First-principles data

Pb4HgPt (space group I422, tetragonal) by PET-OMat-S (machine-learned potential) -> atomic volume 27 Å³/atom